Simulation summary

compound & symmetry & functional & result \\
\hline
Ti6NiAl2 & P-62m & r2SCAN & unscreened plasma energy of free electrons 3.42 eV; least unscreened plasma energy over polarisations 1.56 eV; lowest plasmon 5.36 eV; sunlight absorbed by an opaque piece 43 %; daylight through a 10 nm film 24 %; width of hyperbolic range 0.00 eV \\
cubic CaAuBi & - & r2SCAN+rVV10 & states at the Fermi level 0.090 per eV per atom \\
Pd2PtGa & P4/mbm & r2SCAN & states at Fermi level with spin-orbit coupling 0.64 per eV per atom \\
PtAu2Sn4 & C2/m, monoclinic & r2SCAN & states at the Fermi level per eV per atom of its element (Pt 5d) 0.33; states at the Fermi level per eV per atom of its element (Au 5d) 0.12; states at the Fermi level per eV per atom of its element (Sn 5s) 0.11; states at the Fermi level per eV per atom of its element (Sn 5p) 0.39 \\
Cd2ScNbO6 & P21/c, monoclinic & r2SCAN with spin–orbit coupling & valence spin splitting 0.00 meV; valence spin splitting coefficient α 0.00 eV Å; conduction spin splitting 0.00 meV; conduction spin splitting coefficient α 0.00 eV Å \\
YAgTe2 & P3m1, trigonal & r2SCAN+rVV10 & mean electron mass 0.68 electron masses \\
SrZn2Sb2 & Pnma & r2SCAN+rVV10 & energy of formation -0.57 eV per atom \\
Li2ZrSnSe4 & P2/m, monoclinic & r2SCAN & states at the Fermi level per eV per atom of its element (Zr 4d) 0.51; states at the Fermi level per eV per atom of its element (Sn 5s) 0.090; states at the Fermi level per eV per atom of its element (Sn 5p) 0.005; states at the Fermi level per eV per atom of its element (Se 4p) 0.056 \\
Sr3In8Ga3 & Immm, orthorhombic & r2SCAN & unscreened plasma energy of free electrons 4.35 eV; least unscreened plasma energy over polarisations 4.17 eV; lowest plasmon 11.35 eV; plasmonic quality −ε1/ε2 at 633 nm 0.23; sunlight absorbed by an opaque piece 31 %; daylight through a 10 nm film 16 % \\
Ca6Sn2P & P-62m & r2SCAN & nearest neighbours (Ca–P) 3.05 Å; nearest neighbours (Ca–Sn) 3.17 Å \\
GeIrO4 & Cmmm, orthorhombic & r2SCAN & electrons per atom (filled shells, Ge 4s) 0.6; band centre from the Fermi level (filled shells, Ge 4s) -9.59 eV; electrons per atom (filled shells, Ge 4p) 0.9; band centre from the Fermi level (filled shells, Ge 4p) -6.68 eV; electrons per atom (filled shells, Ir 5d) 6.7; band centre from the Fermi level (filled shells, Ir 5d) -3.43 eV \\
CaH2P4O12 & P21/c & r2SCAN & elastic constant (C46) -1.3 GPa \\
GaPO4 & C2221 & r2SCAN & field gradient Vzz (Ga) -1.60 ×10²¹ V/m²; field gradient's asymmetry (Ga) 0.45; quadrupole coupling size (Ga) 6.63 MHz; highest NQR line (Ga) 3.42 MHz; field gradient Vzz (P) 0.53 ×10²¹ V/m²; field gradient's asymmetry (P) 0.89 \\
BaPd2Ge & Pmmn & r2SCAN & quadrupole coupling size (Pd) 205 MHz; highest NQR line (Pd) 61.3 MHz; field gradient Vzz (Ge) 5.38 ×10²¹ V/m²; field gradient's asymmetry (Ge) 0.26; quadrupole coupling size (Ge) 25.5 MHz; highest NQR line (Ge) 4.23 MHz \\
Sc3FeSi3 & Pnma, orthorhombic & r2SCAN & nearest neighbours (Fe–Si) 2.36 Å; nearest neighbours (Si–Si) 2.41 Å; nearest neighbours (Sc–Si) 2.71 Å \\
Ba2SbO2SI & P21/m, monoclinic & r2SCAN+rVV10 & field gradient Vzz (Sb) -32.6 ×10²¹ V/m²; field gradient's asymmetry (Sb) 0.06; quadrupole coupling size (Sb) 429 MHz; highest NQR line (Sb) 128 MHz; field gradient Vzz (O) 8.22 ×10²¹ V/m²; field gradient's asymmetry (O) 0.13 \\
Li3HfV2S6 & C2/m, monoclinic & r2SCAN shifted to the HSE06 gap & refractive index at long wavelengths 2.85; electronic permittivity 8.10; refractive index at 589 nm 2.64; birefringence at long wavelengths 0.787; birefringence at 589 nm 0.807; onset of direct absorption at 1 per μm 1.18 eV \\
Sc4Ti2Ga3N3 & C2/c & r2SCAN & volume 14.7 Å³ per atom \\
Sr2Bi2O5 & P21/c, monoclinic & HSE06 & computed band gap 3.10 eV \\
RhPtGe2 & Pmn21, orthorhombic & r2SCAN & interband ε2 (0.5 eV) 3.5; interband ε2 (0.75 eV) 7.3; interband ε2 (1 eV) 15; interband ε2 (1.25 eV) 18; interband ε2 (1.5 eV) 20; interband ε2 (2 eV) 20 \\
US2Br2 & C2/m & r2SCAN+rVV10 & hole mass (along a) 30 m_e \\
C6H8FeN8O2S2 & C2/c, monoclinic & HSE06 & computed least direct gap 3.16 eV \\
BaCo2Al5 & Immm & r2SCAN & computed band gap 0.00 eV \\
Ca5Ge3O11 & P-1 & r2SCAN & elastic constant (C45) 18.9 GPa; elastic constant (C46) 0.8 GPa; elastic constant (C56) -2.1 GPa \\